{"compound": "amorphous Si3N4 with 4.3 F and 4.3 NH per nm²", "system": "C atom (bonded to 3 H and Ga; one of 3 alike) of intact adsorbed GaMe3, coverage 0.86 per nm²", "method": "HSE06 ΔSCF on r2SCAN+rVV10 geometries", "remark": "its lab check passed, but had no case like this; one small patch, and a learned potential made the glass; the surface is metastable, as it has a lower form", "C 1s core ionization energy (relative to the vacuum level of the surface with no adsorbate, calibrated using one experimental peak) [eV]": 287.95}
{"compound": "hydroxylated monoclinic HfO₂(001) surface (7.6 bridging OH/nm²)", "system": "C atom (bonded to H and 2 C; one of 3 alike) of intact adsorbed HfCp(NMe2)3, coverage 0.95 per nm²", "method": "r2SCAN ΔSCF on r2SCAN+rVV10 geometries", "remark": "its lab check passed, but had no case like this; partly dissociated, with a bond stretched by over 18%; at best metastable, as a reacted form is lower", "C 1s core ionization energy (relative to the vacuum level of the surface with no adsorbate, calibrated using one experimental peak) [eV]": 288.43}
{"compound": "W(110) (clean surface)", "system": "C atom (bonded to H, 2 C and Ru, and to W of the surface) of intact adsorbed (2,4-dimethylpentadienyl)(ethylcyclopentadienyl)ruthenium, coverage 0.88 per nm²", "method": "RPBE ΔSCF on r2SCAN+rVV10 geometries", "remark": "its lab check passed, but had no case like this; partly dissociated, with a bond stretched by over 18%", "C 1s BE (vs. EF, one-point calibration to experiment) [eV]": 284.83}
{"compound": "OH-terminated α-Al₂O₃(0001) with terminal and bridging OH densities of 5.1 and 5.1 nm⁻², respectively", "system": "C atom (bonded to O and 2 C; one of 2 alike) of intact adsorbed acetylacetone (enol), coverage 0.73 per nm²", "method": "PBEsol ΔSCF on r2SCAN+rVV10 geometries", "remark": "a bond of the surface opens; less sure, as electrons probably drifted into a level that the hole pulls down", "C 1s core ionization energy (relative to the vacuum level of the surface with no adsorbate, calibrated using one experimental peak) [eV]": 293.52}
{"compound": "NH₂- and H-passivated Si(100)-2×1 (one of each per dimer, NH₂ lining one side of the row and H the other)", "system": "C atom (bonded to 3 H and Al; one of 3 alike) of intact adsorbed AlMe3, coverage 0.85 per nm²", "method": "r2SCAN ΔSCF on r2SCAN+rVV10 geometries", "remark": "its lab check passed, but had no case like this", "C 1s core ionization energy (relative to the vacuum level of the surface with no adsorbate, calibrated using one experimental peak) [eV]": 287.06}
{"compound": "(101)-oriented α-cristobalite SiO₂ with a single-silanol surface concentration of 4.9 × 10¹⁴ cm⁻²", "system": "C atom (in a molecule with no bond to the surface; bonded to 3 H and C) of intact adsorbed RuCpEt(CO)2, coverage 0.61 per nm²", "method": "r2SCAN ΔSCF on r2SCAN+rVV10 geometries", "remark": "its lab check passed, but had no case like this", "C 1s core ionization energy (relative to the vacuum level of the surface with no adsorbate, calibrated using one experimental peak) [eV]": 290.35}
{"compound": "hydroxylated (0001) slab of wurtzite ZnO (bridging OH: 5.6 nm⁻²)", "system": "C atom (in C8H24N4Ta; bonded to 3 H and N; one of 8 alike) of the adsorbed product of the step O-H* + Ta(NMe2)5 → O-Ta(NMe2)4* + HNMe2, coverage 0.92 per nm²", "method": "r2SCAN ΔSCF on r2SCAN+rVV10 geometries", "remark": "its lab check passed, but had no case like this; the slab has an unscreened polarization field; the slab's own field lowers the top's lines by roughly 0.2 eV against the substrate's; the product may have lower forms", "C 1s core ionization energy (relative to the vacuum level of the surface with no adsorbate, calibrated using one experimental peak) [eV]": 288.29}